r2SCAN+rVV10//rev-vdW-DF2 predicts that CH<sub>2</sub>CHCH<sub>2</sub>-precovered Ir(211) (2.2 CH<sub>2</sub>CHCH<sub>2</sub> per nm²) with adsorbed Ir(CH<sub>2</sub>CHCH<sub>2</sub>)<sub>3</sub> (1.82 nm² surface supercell) (remark: a rough estimate, and no saddle; the path's top lies elsewhere) has an energy to press the molecule through the layer, relative to the gas of 0.46 eV. BEEF-vdW on rev-vdW-DF2 geometries gives an ordered monolayer of the phosphonic acid C11H23O3P (R-PO(OH)2 → RPO3H* + ½ H2, R = undec-10-enyl) on unmodified TiN (100) surface (coverage 3.2 molecules nm⁻², 2 per surface cell) (remark: not checked against measurements) a reaction energy per molecule (from the uncoated surface and the gas, negative if favourable) of -3.25 eV and a work function of the uncoated surface of 3.14 eV. RPBE + transition-state theory with a kT/h prefactor predicts that an O vacancy near the interface of SiO<sub>2</sub> on both polar faces of 4H-SiC (1.2 Å into the amorphous SiO2 from interface 2, the C face, (000-1), of 4H-SiC against SiO2, total charge 0, reaction: among the atoms of Si-Si + H2, a step that breaks H-H and forms Si-H and Si-H) (remark: one path at one site in one model; a more direct path may be much lower; not checked against measurements) has a log10 of the zero-point-corrected forward rate per second (at 125 °C) of -1.9, a log10 of the zero-point-corrected forward rate per second (at 400 °C) of 4.4, a log10 of the zero-point-corrected reverse rate per second (at 125 °C) of -17.9 and a log10 of the zero-point-corrected reverse rate per second (at 400 °C) of -5.1. transition-state theory on r2SCAN+rVV10 gives a Sn adatom on Os(0001) (remark: this method missed its lab check on barriers; only a scale, as the barrier is under 3 kT) a rate per path of hopping in the easiest direction (400 °C) of 1.3e+11 s⁻¹. r2SCAN+rVV10 predicts that a surface Ta atom (bonded to H and 3 N, and to C of the adsorbate; level with the adsorbate-free surface's top heavy atom) beside reacted HCOOH (split into CH2O (on Ta) and O (on Ta)) on bare θ-TaN(0001), ending in Ta (1.12 nm⁻² coverage) (remark: the surface is metastable, as it has a lower form; other products may be lower) has a bond length Ta-H of 2.08 Å, a shortest bond length Ta-N of 2.23 Å, a longest bond length Ta-N of 2.28 Å and a bond length Ta-C (to the adsorbate) of 2.20 Å. DFT-r2SCAN gives the C–Hf complex (CO–HfSi) in low quartz (O<sub>2</sub>Si) (most favourable atomic arrangement for each defect charge) (remark: the pair may not be bound; the supercell may bias an open shell's anisotropy; not checked against measurements) a slope of the formation energy with tensile biaxial strain in the (001) plane (charge 0) of -133 meV/%, a slope of the formation energy with tensile strain under uniaxial stress along [100] (charge 0, minimum over orientations) of -104 meV/% and a slope of the formation energy with tensile strain under uniaxial stress along [100] (charge 0, maximum over orientations) of 23 meV/%. rev-vdW-DF2 predicts that an ordered monolayer of the amine C6H7N (R-NH2 → RNH2*, R = phenyl) on wurtzite ZnO, clean (10-10) surface (coverage 2.98 molecules nm⁻², 1 per surface cell) has a mean number of bonds to the surface of 1 per molecule and a bond length from the molecule's N to the surface's Zn of 2.09 Å. ωB97X-D3(BJ) gives the Ga(C<sub>2</sub>H<sub>5</sub>)<sub>3</sub> + HBr → Ga(C<sub>2</sub>H<sub>5</sub>)<sub>2</sub>Br + C<sub>2</sub>H<sub>6</sub> protolysis transition state in the gas phase (S = 0 pathway) a magnitude of the imaginary frequency of 649 cm-1 and a total Hirshfeld charge on the first reactant's atoms of 0.03 e. harmonic transition-state theory on rev-vdW-DF2 predicts that the reaction Co(Me-amd)2* + H* → Co(Me-amd)* + HMe-amd* on Co/Si-terminated CoSi(100) precovered with 10.2 H per nm² (1.56 nm² cell, HMe-amd: N,N'-dimethylacetamidine, Me-amd: N,N'-dimethylacetamidinate) (remark: this method missed its lab check on clean surfaces' barriers; a lower minimum lies just before the saddle; DFT didn't follow the whole path; may be too fast, as any rise to the separated fragments isn't counted) has a log10 of the forward rate constant in s⁻¹ (200 °C, per site at unit coverages) of 0.6, a log10 of the forward rate constant in s⁻¹ (300 °C, per site at unit coverages) of 2.9 and a log10 of the forward rate constant in s⁻¹ (400 °C, per site at unit coverages) of 4.5. HSE06-D3(BJ)//r2SCAN+rVV10 predicts that the etch step *GaF3 + HCl(g) → *GaF3-Cl + H (on 1 O), where Cl is shared with Ga (HCl splitting its H-Cl bond) on fluorinated β-Ga<sub>2</sub>O<sub>3</sub>(010) with surface densities of 2.9 nm⁻² terminal F and 8.7 nm⁻² bridging F (1.37 nm² supercell) (remark: not checked against measurements; other bonds change too; the product isn't quite the equation's; the surface is metastable, as it has a lower form) has a reverse barrier of 1.83 eV. harmonic transition-state theory on r2SCAN+rVV10//rev-vdW-DF2 predicts that the reaction AlH3(N(CH3)3)* → AlH2(N(CH3)3)* + H* on Al/Ir-terminated IrAl(110) precovered with 2.9 PF3 per nm² (1.02 nm² surface supercell) (remark: the same calculation in rev-vdW-DF2 missed its lab check on clean surfaces' barriers; a bond is so stretched that an adsorbate may be little more than its pieces; it may split as it lands; may be too fast, as any rise to the separated fragments isn't counted) has a log10 of the forward rate constant in s⁻¹ (200 °C) of 11.4, a log10 of the forward rate constant in s⁻¹ (300 °C) of 11.7 and a log10 of the forward rate constant in s⁻¹ (400 °C) of 11.9. RPBE predicts that an ordered alloy formed by replacing 1 out of every 8 Al atoms with Sn in AlN (space group P6<sub>3</sub>mc) (Al<sub>7</sub>SnN<sub>8</sub> ordered on the wurtzite lattice, uncharged cell, space group Cm (No. 8)) (remark: may be of another magnetic state) has a mean lattice constant a (of the host's cell) of 3.207 Å, a mean lattice constant c (of the host's cell) of 5.210 Å and a mean cell angle β (of the host's cell) of 90.01 degrees. harmonic transition-state theory on r2SCAN+rVV10//rev-vdW-DF2 gives the reaction Ru(CH2CHCHCH2)(CO)3* → Ru(CO)3* + CH2CHCHCH2* on Ru(0001) precovered with 1.9 CH2CHCHCH2 per nm² (1.59 nm² cell) (remark: the same calculation in rev-vdW-DF2 missed its lab check on clean surfaces' barriers; may be too fast, as any rise to the separated fragments isn't counted) a log10 of the reaction probability per collision from the gas (300 °C, if the layer doesn't block it) of 0.0. DFT-r2SCAN predicts that an O atom (neighbours Ga at 1.89 Å (which has 4 O), Zn at 2.00 Å (4 O), In at 2.10 Å (5 O), Ga at 2.20 Å (3 O); 3.98 Å from the defect) at an O vacancy holding one H (charge 0; as H on metal; the missing O was bonded to 1 In, 1 Ga and 1 Zn; nearest metals In at 2.0 Å, Zn at 2.2 Å, Ga at 2.4 Å, Zn at 3.1 Å and Zn at 3.2 Å) in amorphous In-Ga-Zn oxide (In:Ga:Zn = 1:1:2) (remark: not checked against measurements; a learned potential made the glass; it may ionize in a larger cell; this form is never the stable one in HSE06) has an isotropic ¹⁷O hyperfine coupling of -60.5 MHz, a principal ¹⁷O hyperfine value (smallest in size) of -53.8 MHz, a principal ¹⁷O hyperfine value (middle in size) of -53.9 MHz and a principal ¹⁷O hyperfine value (largest in size) of -73.7 MHz. HSE06 on r2SCAN geometries gives an O atom (bonded to 4 In; 3.14 Å from the defect) at an O vacancy (charge 0; the missing O was bonded to 1 In and 2 Ga; nearest metals In at 1.5 Å, Ga at 1.6 Å, Ga at 2.4 Å, Zn at 2.7 Å and In at 3.4 Å) in amorphous indium gallium zinc oxide with an atomic ratio of In:Ga:Zn = 3:1:1 (remark: such values missed their lab check; a learned potential made the glass) a quadrupole coupling C_Q of ¹⁷O of 1.55 MHz. RPBE on rescaled r2SCAN geometries predicts that oxygen trapped by the zirconium vacancy in NZr (space group Fm-3m) (remark: not checked against measurements; a site further from the vacancy may bind it more) has a log10 of the vacancies per host atom needed to trap half of the O (100 °C) of -3.0, a log10 of the vacancies per host atom needed to trap half of the O (400 °C) of -2.1 and a log10 of the vacancies per host atom needed to trap half of the O (800 °C) of -1.8. G0W0@ωB97X-D3(BJ)//ωB97X-D3(BJ) predicts that gaseous HfCl3(Me-amd) (name: trichloro(N,N'-dimethylacetamidinato)hafnium) (remark: not checked against measurements) has a binding energy of occupied level 19 (counted from the highest, with levels of like energy grouped) of 23.8 eV, a binding energy of occupied level 20 (counted from the highest, with levels of like energy grouped) of 23.8 eV, a binding energy of occupied level 21 (counted from the highest, with levels of like energy grouped) of 24.1 eV, a binding energy of occupied level 22 (counted from the highest, with levels of like energy grouped) of 24.4 eV, a binding energy of occupied level 23 (counted from the highest, with levels of like energy grouped) of 27.4 eV and a binding energy of occupied level 24 (counted from the highest, with levels of like energy grouped) of 30.1 eV. RPBE predicts that a single Pt adatom on Ti(0001) under 3% of biaxial compression (remark: not checked against measurements; probably depends on the cell's size; the clean slab's structure differs between functionals) has a hopping diffusion barrier in the easiest direction of 0.234 eV. DFT (LDA) predicts that 6L MoS<sub>2</sub> with AbA-BcB-CaC-AbA-CaC-AbA stacking (sites labeled bottom to top, uppercase for anions and lowercase for cations) (remark: not checked against measurements) has a spacing between the facing atomic planes of layers 1 and 2 (from the bottom) of 2.888 Å, a spacing between the facing atomic planes of layers 2 and 3 (from the bottom) of 2.897 Å, a spacing between the facing atomic planes of layers 3 and 4 (from the bottom) of 2.899 Å, a spacing between the facing atomic planes of layers 4 and 5 (from the bottom) of 2.899 Å and a spacing between the facing atomic planes of layers 5 and 6 (from the bottom) of 2.890 Å. ωB97M-V//r2SCAN+rVV10 predicts that the reaction Pb(Me2amd)2* → Pb vacancy + Pb(Me2amd)2(g) (Me2amd = N,N'-dimethylacetamidinate) at a top Pb atom (originally bonded to 7 F) on β-PbF<sub>2</sub>(111) surface (surface unit cell of 1.35 nm²) (remark: not checked against measurements; may include a rearrangement of the surface; the vacancy's form may be peculiar to r2SCAN+rVV10) has a desorption energy of the etch product of 1.95 eV. optB86b-vdW on r2SCAN geometries gives Be on B's site in HfB2 (space group P6/mmm) (remark: not checked against measurements; may not be converged with the cell's size) a solution energy (against bulk Be and bulk B) of 0.75 eV. LAK on r2SCAN geometries predicts that an O atom (bonded to 4 Zn; 3.86 Å from the defect) at an O vacancy holding two H (charge +2; as one H on metal and a hydroxyl; the missing O was bonded to 4 Zn; nearest metals Zn at 1.7 Å, Zn at 2.0 Å, Zn at 2.2 Å, Zn at 2.6 Å and In at 3.1 Å) in amorphous In-Zn oxide (In:Zn = 1:5) (remark: such values missed their lab check; a learned potential made the glass; includes a lasting rearrangement of the glass; the sign means little, as η is near 1) has a quadrupole coupling C_Q of ¹⁷O of -2.01 MHz. G0W0@ωB97X-D3(BJ)//ωB97X-D3(BJ) predicts that gaseous Rh(MeCp)2 (name: bis(methylcyclopentadienyl)rhodium) (remark: not checked against measurements) has a binding energy of occupied level 13 (counted from the highest, with levels of like energy grouped) of 12.3 eV, a binding energy of occupied level 14 (counted from the highest, with levels of like energy grouped) of 12.6 eV, a binding energy of occupied level 15 (counted from the highest, with levels of like energy grouped) of 13.2 eV, a binding energy of occupied level 16 (counted from the highest, with levels of like energy grouped) of 13.3 eV, a binding energy of occupied level 17 (counted from the highest, with levels of like energy grouped) of 13.6 eV and a binding energy of occupied level 18 (counted from the highest, with levels of like energy grouped) of 13.9 eV. rev-vdW-DF2 gives an ordered monolayer of the phosphonic acid C11H23O3P (R-PO(OH)2 → RPO3H* + ½ H2, R = undec-10-enyl) on adsorbate-free Pt(111) surface (coverage 5 molecules nm⁻², 1 per surface cell) (remark: this kind of calculation missed its lab check; such changes were mostly too negative; includes a rearrangement of the surface) a change in work function on coating of -1.93 eV.